## Br* on clean Ir(111), coverage 0.98 per nm²
vdW-DF2 results
shortest bond from adsorbate Br to surface Ir: 2.75 Å